Computed values

## orthorhombic TlCuZrSe3(110) surface (Cmcm), 7.4-Å-thick slab
HISS+SOC results
CBM depth below vacuum: 3.65 eV

## Na3Ba3AsSb2, (10-10) thin film, thickness ≈ 7 Å, indices referred to the ordered cell, Ca substituted for the outermost Ba
mBEEF results
CBM depth below vacuum: 3.36 eV